Calculations on cubic Ti2C (ε_biax = +3% in the (001) plane) with DFT-r2SCAN yield a volume of 13.7 Å3/atom. With DFT-PBE, we obtain for fcc Cu a polycrystalline Poisson's ratio ν (Hill average) of 0.340, a v_L (polycrystal) of 4.835 km/s, a polycrystalline shear wave velocity of 2.378 km/s and a Debye temperature Θ_D from the average sound velocity of 348.4 K. In the lab, it shows a Poisson's ratio of 0.34 (isotropic), a longitudinal speed of sound of 5.01 km/s (298 K), a transverse speed of sound of 2.27 km/s (298 K) and a Debye temperature of 344 K (fcc). With DFT-r2SCAN, we obtain for TaVN2 [P3m1, trigonal] (-2% uniaxial deformation along [0001]) (remark: doubtful) a strain energy per atom of 7.818 meV/atom. With DFT-r2SCAN, we obtain for rock-salt HfN a stiffness matrix element C44 of 130.4 GPa, a polycrystalline Poisson's ratio ν (Hill average) of 0.255, a v_L (polycrystal) of 6.109 km/s, a polycrystalline shear wave velocity of 3.503 km/s and a Debye temperature Θ_D from the average sound velocity of 513.5 K. Measurements on HfN (Fm-3m) find a C44 of 150 GPa (rock salt), a Poisson's ratio of 0.25 (cubic) and a Debye temperature of 291 K (NaCl type, 298 K, diffraction, X-ray Debye-Waller factors). With PBE+D3(BJ), we obtain for Al2PSb [R3m, rhombohedral] (4 GPa) a lowest zone-centre optic mode frequency (negative when imaginary) of 59.90 1/cm. With HSE03, we obtain for SrMnO3 [Pm-3m, cubic] (remark: not the ground state) a magnetization M of 0.60 μB per atom. Calculations on HfRuB [P-62m, hexagonal] with optB88-vdW yield a volume of 13.2 Å3/atom. With DFT-PBE, we obtain for a 2D sheet of WMoS2Te2 (+1% equibiaxial in-plane strain) (remark: doubtful: the gap is so narrow that the bands may be crossed or inverted) a calculated lowest direct band-gap energy E_dir of 0.150 eV. Calculations on CsFeGe3O8 [C2] with PBE+U yield a cell parameter a of 10.45 Å, a b-axis length of 12.86 Å, a c of 7.582 Å and a conventional unit-cell parameter β of 113.2 degrees. With DFT-r2SCAN, we obtain for CdHgTe2 [Cm, monoclinic] a cell parameter a of 15.38 Å, a b-axis length of 4.647 Å, a c of 13.12 Å, a ρ of 6.669 g/cm3 and an average nearest-neighbour interatomic distance of 2.841 Å. Calculations on Janus SnSSe [P3m1] with DFT (LDA) yield a Hill-averaged shear modulus G_H of 23.20 GPa, an E_VRH of 58.30 GPa, a stiffness matrix element C11 of 126.2 GPa, a stiffness matrix element C12 of 34.93 GPa and a stiffness matrix element C13 of 21.15 GPa. Calculations on Li3Mn5Ag4O12 [C2/m, monoclinic] with PBE+U yield a magnetization M of 0.17 μB per atom. Calculations on ScBN2 [P-6m2, hexagonal] with rev-vdW-DF2 yield a volume of 11.0 Å3/atom. With DFT-PBE, we obtain for Cd4SSe2Te [Pm, monoclinic] (-1.5% uniaxial deformation along [010]) a volume of 30.2 Å3/atom. With DFT-PBE, we obtain for SiGeO4 [F-43m, cubic] (remark: doubtful) a cell parameter a of 7.779 Å. With DFT-PBEsol, we obtain for Sc4InN5 [Immm, orthorhombic] (uniaxially strained by +2.4% along [001], zero transverse strain) a calculated band-gap energy of 0.46 eV. With DFT-PBE, we obtain for WMoN2 [Imm2, orthorhombic] (ε_biax = +2.4% in the (001) plane) a volume of 10.6 Å3/atom. Calculations on B3 BeSe (uniaxially strained by +2% along [110], zero transverse strain) with GW (G₀W₀@PBEsol) yield a calculated lowest direct band-gap energy E_dir of 5.480 eV. Experimentally, unstrained BeSe (zincblende, F-43m) has a smallest direct gap of 5.5 eV (direct gap at zone centre). With revTPSS, we obtain for KLaSn2O6 [P4/mmm, tetragonal] a calculated lowest direct band-gap energy E_dir of 2.313 eV. With r²SCAN+D3(BJ), we obtain for Al3P2As [P3m1, trigonal] a stiffness matrix element C13 of 44.68 GPa, a stiffness matrix element C33 of 173.6 GPa and a stiffness matrix element C44 of 43.58 GPa. With DFT-PBE, we obtain for TaVO5 [P21/m] (-2% biaxial strain in the (100) plane) a strain energy per atom of 12.67 meV/atom and a half-trace of the in-plane stress tensor (compression negative) of -7.296 GPa. With DFT (LDA), we obtain for PbVCSn [P3m1] (on the lattice of PbSiCSn) a N(E) within ~0.4 eV of E_F of 0.598 states/eV per atom. With DFT-PBE, we obtain for Ga2PAs [P3m1] (on the lattice of Al2PAs) a calculated lowest direct band-gap energy E_dir of 0.665 eV. In experiments on GaP0.5As0.5 (alloy, F-43m), the smallest direct gap is 2.04 eV (polycrystal, 1e+17 carriers per cm³, 300 K, electroreflectance). With DFT-r2SCAN, we obtain for LuIn3 [Pm-3m] (remark: doubtful) an avg. Fermi velocity v_F of 7.539 10⁵ m/s. With r²SCAN+rVV10, we obtain for polar orthorhombic ZrO2 a hole conductivity effective mass (directional harmonic mean) of 1.938 m0. With DFT-PBE, we obtain for rock-salt CaS [Fm-3m] (+1.5% biaxial strain in the (001) plane) a lowest zone-centre optic mode frequency (negative when imaginary) of 191.5 1/cm, a mean clamped-ion dielectric constant of 4.975, a long-wavelength refractive index n_∞ averaged over polarisation directions of 2.230 and a linear birefringence (e-ray index minus o-ray index) of 0.011. Calculations on Li4FeCo3O8 [R-3m, rhombohedral] with DFT-PBE yield a ρ of 4.889 g/cm3, an average nearest-neighbour interatomic distance of 1.980 Å, a cell parameter a of 5.711 Å, a c of 14.01 Å and a mean bond length between the Fe site and its 6 nearest neighbours of 1.942 Å. With DFT-PBE, we obtain for InAlO3 [P63/mmc] a hole conductivity effective mass (directional harmonic mean) of 1.481 m0. Calculations on K2NiF4-type Ba2RuO4 [I4/mmm, tetragonal] (+1% uniaxial deformation along [100]) with DFT-PBEsol yield a N(E) within ~0.2 eV of E_F of 0.567 states/eV per atom, a strain energy per atom of 0.298 meV/atom and a uniaxial stress (tension positive) of 0.930 GPa. Calculations on MnFeSi [P63/mmc] with DFT-PBEsol yield a ρ of 6.956 g/cm3, an average nearest-neighbour interatomic distance of 2.338 Å, a cell parameter a of 3.963 Å, a c of 4.876 Å and a mean bond length between the Si site and its 11 nearest neighbours of 2.481 Å. With DFT-r2SCAN, we obtain for In2BP3 [P3m1, trigonal] a ρ of 4.400 g/cm3, an average nearest-neighbour interatomic distance of 2.268 Å, a cell parameter a of 3.871 Å, a c of 9.695 Å and a mean bond length between the In site and its 4 nearest neighbours of 2.484 Å. With HSE06@PBE, we obtain for GeSi2O6 [C222] a calculated band-gap energy of 6.57 eV.